Calculated properties

pyrochlore bismuth stannate in Fd$\bar{3}$m, #227, under uniaxial strain of +2% in the [110] direction, other dimensions fixed | DFT-r2SCAN | median optical excitation energy 6.377 eV | strain-induced change in total energy 4.141 meV/atom | stress along the uniaxial loading direction (positive for tension) 5.259 GPa
K$_2$Li$_4$SbAs in Pmm2, #25, (001) plane strained biaxially by +0.75% | DFT-PBEsol | median optical excitation energy 3.380 eV | strain-induced change in total energy 0.350 meV/atom | half-trace of the in-plane stress tensor (compression negative) 0.354 GPa
zinc-blende magnesium telluride, under uniaxial strain of -1.5% in the [111] direction | DFT (LDA) | median optical excitation energy 4.846 eV | strain-induced change in total energy 1.033 meV/atom | stress along the uniaxial loading direction (positive for tension) -0.661 GPa
Sn$_3$PbO$_8$ in Pm, #6 | DFT-r2SCAN (remark: doubtful: two programs disagree under PBEsol) | median optical excitation energy 7.843 eV
tetragonal silver indium selenide, under uniaxial strain of +2.4% in the [001] direction | DFT-r2SCAN | median optical excitation energy 4.056 eV | strain-induced change in total energy 1.114 meV/atom | stress along the uniaxial loading direction (positive for tension) 0.558 GPa
B$_4$BiAsSb$_2$ in Amm2, #38, (001) biaxial strain, ε$_∥$ = +1.6%, ε$_⊥$ = 0 | DFT (LDA) | median optical excitation energy 4.331 eV
Pb$_3$Te$_2$Br$_2$ in C2/m, #12, (001) plane strained biaxially by -0.75% | DFT-PBEsol | median optical excitation energy 2.846 eV | strain-induced change in total energy 0.760 meV/atom | half-trace of the in-plane stress tensor (compression negative) -0.400 GPa
YLuZn$_2$P$_2$O$_2$ in P2/m, #10 | BEEF-vdW | median optical excitation energy 4.668 eV
CsKO$_8$BrCl in R3m, #160 | rMGGAC | median optical excitation energy 13.14 eV
Ti$_2$Pt$_2$S$_3$Se$_5$ in Pm, #6 | SCAN | median optical excitation energy 2.215 eV
AgBC$_4$N$_4$ (silver tetracyanoborate) in P$\bar{4}$3m, #215, (001) plane strained biaxially by -1.6% | r2SCAN+rVV10 | median optical excitation energy 8.271 eV
GeCO$_4$ in I$\bar{4}$, #82 | optPBE-vdW | median optical excitation energy 11.15 eV
Mg$_2$SnSiN$_4$ in I$\bar{4}$2m, #121, under uniaxial strain of +0.5% in the [001] direction | DFT-r2SCAN | median optical excitation energy 7.669 eV | strain-induced change in total energy 0.133 meV/atom | stress along the uniaxial loading direction (positive for tension) 0.860 GPa
β-silver gallium oxide | mBJ | median optical excitation energy 10.07 eV
SeO2 in Pmc21 | HSE06+BSE | median optical excitation energy 7.277 eV
Mg$_2$HgO$_3$ in P2/m, #10 | rSCAN | median optical excitation energy 5.966 eV
double perovskite Ba$_2$ZnMoO$_6$ | DFT-r2SCAN | median optical excitation energy 7.272 eV
Y$_5$AgSe$_8$ in I$\bar{4}$, #82, [001], [100] shear strain component = +2.25% | DFT-PBEsol | median optical excitation energy 3.977 eV | strain-induced change in total energy 1.058 meV/atom | shear component of the stress tensor 0.669 GPa
TlIF$_6$ in R$\bar{3}$m, #166, in the CsIF$_6$ lattice | DFT-PBEsol | median optical excitation energy 7.607 eV
orthorhombic perovskite cadmium titanate in Pnma, #62 | EV93 | median optical excitation energy 5.007 eV
HfS2 in P-6m2 | r2SCAN+D3(BJ) | median optical excitation energy 5.574 eV
NaLiRaSnS$_4$ in I$\bar{4}$, #82, in the NaLiRaSnSe$_4$ lattice | DFT-PBEsol | median optical excitation energy 5.570 eV
Ge in P43212, +1.5% biaxial strain in the (100) plane | DFT (LDA) | median optical excitation energy 1.972 eV | strain-induced change in total energy 3.924 meV/atom | half-trace of the in-plane stress tensor (compression negative) 2.056 GPa
C$_5$N$_4$ in R3c, #161, (11$\bar{2}$0) plane strained biaxially by +3% | HSE06+BSE | median optical excitation energy 10.56 eV